Computed values

compound & case & functional & remark & result \\
\hline
reaction Ru(CH2CHCHCH2)(PhEt)* → Ru(CH2CHCHCH)(PhEt)* + H* on Ru(10-15) & PhEt: ethylbenzene & RPBE//rev-vdW-DF2 & this method puts whole depositions too far uphill & ΔE$_r$ (each adsorbed species calculated separately) -1.20 eV \\
H-transfer step from adsorbed CH$_3$CHOH to the W(110) surface, CH$_3$CHOH* → CH$_3$CHO* + H* & - & harmonic transition-state theory on r2SCAN+rVV10//rev-vdW-DF2 & the same calculation in rev-vdW-DF2 missed its lab check on barriers & log10(k$_f$/s⁻¹) at 200 °C 9.1; log10(k$_f$/s⁻¹) at 300 °C 9.7; log10(k$_f$/s⁻¹) at 400 °C 10.2; log10 of the reverse reaction rate per site in s⁻¹ at unit coverages and 300 °C -4.4 \\
interstitial H in amorphous In-Zn oxide (In:Zn = 5:1) & - & HISS & a learned potential made the glass; the activation energy is too high, to judge by measurements & standard deviation among samples of the long-range migration barrier measured from the deepest site, charge +1 0.18 eV \\
extra H atom at an interstitial site near the amorphous HfO$_2$/amorphous SiO$_2$ interface & 3.8 Å deep in the amorphous HfO$_2$ measured from interface #1, number of bonds: 1 to O for charge +1 e, 3 to Hf for charge -1 e & TASK & one site in one model; the same calculation in HSE06 missed its lab check & (+1/-1) charge transition level above the a-HfO$_2$ VBM 3.38 eV \\
gas-phase reaction SiCl2(py) → SiCl2 + pyridine & py: pyridine & a collision-limit estimate on PBE0-D3(BJ) & not checked against measurements & log10 of an upper bound on the high-pressure rate constant in s⁻¹ at 200 °C 6.5; log10 of an upper bound on the high-pressure rate constant in s⁻¹ at 300 °C 8.6; log10 of an upper bound on the high-pressure rate constant in s⁻¹ at 400 °C 10.0 \\
alpha-quartz silica & Ge incorporated on the Si sublattice adjacent to H in an interstitial position (Ge$_{\mathrm{Si}}$–H$_{\mathrm{i}}$), q = -1, point group C1 & PBEsol at r2SCAN's lattice & the structure may be metastable in r2SCAN & H-O bond distance at the defect site 1.007 Å; H···O distance from the defect H atom to the nearest acceptor it points toward 1.571 Å \\
Al incorporated on an interfacial Sc lattice site in a commensurate Al$_3$Sc(111)/Ru(0001) heterostructure & 1 antisite per 0.87 nm², 3:13 surface-cell coincidence, twist 16.1°, Ru strain 2.7% and 2.7% & DFT (PBEsol) & the same calculation in r2SCAN missed its lab check; an idealized interface, with no sites tried inside the Ru; the conductor would break within itself first & Rice–Wang change in W$_{sep}$ per antisite atom for the antisite on the Ru-side fracture surface (negative if embrittling) 0.73 eV \\
reaction cyclo[C(CH3)N(CH3)SiN(CH3)]* → SiN(C(CH3)(NCH3))(CH3)* on Ir(111) & - & rev-vdW-DF2 & this method missed its lab check & transition-state energy relative to the adsorbed reactant 0.60 eV \\
gas-phase dissociation EtNH2⁺ → C2H5⁺ + NH2 & parent molecule: ethylamine & ωB97M-V//ωB97X-D3(BJ) & not checked against measurements & energy change on dissociation at 0 K 2.87 eV \\
indium gallium oxide (amorphous, 2 In per 1 Ga) & O atom (of a hydroxyl; neighbours In at 2.10 Å (which has 6 O), In at 2.17 Å (5 O); H at 0.966 Å; 0.97 Å from the defect) at interstitial H (charge -1; as a hydroxyl; nearest metals In at 2.4 Å, In at 2.5 Å, In at 2.6 Å, Ga at 2.8 Å and In at 3.1 Å) & HSE06 on r2SCAN geometries & such values missed their lab check; a learned potential made the glass; the structure isn't a minimum in HSE06; it may ionize in a larger cell; metals trap two of the electrons, and in HSE06 such forms are almost never as stable as charge +1 & nuclear quadrupole coupling constant C_Q of ¹⁷O -6.30 MHz; EFG asymmetry parameter η 0.65 \\
amorphous In-Ga-Zn oxide (In:Ga:Zn = 2:1:1) & O atom (bonded to 2 In and 2 Ga; to 1 In and 2 Ga without the defect; 2.87 Å from the defect) at an O vacancy (charge +2; the missing O was bonded to 2 In and 1 Ga; nearest metals In at 2.3 Å, Ga at 2.4 Å, In at 2.4 Å, In at 2.7 Å and Ga at 3.5 Å) & LAK on r2SCAN geometries & such values missed their lab check; a learned potential made the glass; includes a lasting rearrangement of the glass & nuclear quadrupole coupling constant C_Q of ¹⁷O -2.26 MHz \\
amorphous multicomponent oxide with In, Ga and Zn cations in a mole ratio of 5:1:3 & O atom (bonded to 3 In and 1 Zn; 3.22 Å from the defect) at interstitial H (charge +1; as a hydroxyl; nearest metals Zn at 2.3 Å, In at 2.6 Å, In at 2.7 Å, In at 2.8 Å and In at 2.9 Å) & HSE06 on r2SCAN geometries & such values missed their lab check; a learned potential made the glass & nuclear quadrupole coupling constant C_Q of ¹⁷O 3.35 MHz \\